- hexagonal Cu2Ir (P-62m): r2SCAN+rVV10 density of states within about 0.2 eV of the Fermi energy 0.567 states/eV per atom
- hexagonal CuNi2Ru (P-6m2), +0.5% biaxial strain in the (11-20) plane: r2SCAN+rVV10 density of states within about 0.2 eV of the Fermi energy 0.974 states/eV per atom, average vF 3.493 10⁵ m/s, strain energy 0.769 meV atom⁻¹, average in-plane stress (tensile positive) 2.029 GPa
- tetragonal InMg4Sn (P4/mmm): r²SCAN density of states within about 0.2 eV of the Fermi energy 0.303 states/eV per atom
- cubic Be5Cu (F-43m): GGA-PBEsol density of states within about 0.2 eV of the Fermi energy 0.155 states/eV per atom, G_Hill 143.3 GPa, Hill-averaged Young's modulus 317.0 GPa, elastic modulus C11 324.3 GPa, elastic modulus C12 39.13 GPa, elastic modulus C44 143.7 GPa
- orthorhombic CHf3O2 (Immm), +2% biaxial strain in the (001) plane, other dimensions held: vdW-DF-cx density of states within about 0.2 eV of the Fermi energy 0.329 states/eV per atom
- cubic Ag5Mg (F-43m): r2SCAN-L density of states within about 0.2 eV of the Fermi energy 0.355 states/eV per atom
- orthorhombic Ga2TiZr3 (Fmm2): GGA-PBEsol density of states within about 0.2 eV of the Fermi energy 0.958 states/eV per atom, G_Hill 57.17 GPa, Hill-averaged Young's modulus 147.4 GPa, intraband plasma frequency ωp (isotropic average) 3.312 eV, mean ρ0 × λ over crystal directions 15.12 10⁻¹⁶ Ω m², Poisson's ratio (Voigt–Reuss–Hill average) 0.290
- hexagonal AgCuMn2O4 (P-6m2): optB88-vdW (remark: not the ground state) density of states within about 0.2 eV of the Fermi energy 0.488 states/eV per atom, spin polarisation near the Fermi level 80.50 %, largest local magnetic moment (spin contribution) 3.624 μB
- rhombohedral Al4BiP3 (R3m): r2SCAN-L density of states within about 0.2 eV of the Fermi energy 0.095 states/eV per atom
- orthorhombic MgPd5 (Cmmm), at 4.5 GPa: HISS density of states within about 0.2 eV of the Fermi energy 0.513 states/eV per atom
- LaNi2Ge (R-3m): HISS (remark: doubtful: the average over energy may be far from the value at the Fermi level itself, and can even change the other way) density of states within about 0.2 eV of the Fermi energy 0.464 states/eV per atom
- rhombohedral C4GePb2Si3 (R3m), at 6 GPa: r²SCAN density of states within about 0.2 eV of the Fermi energy 0.101 states/eV per atom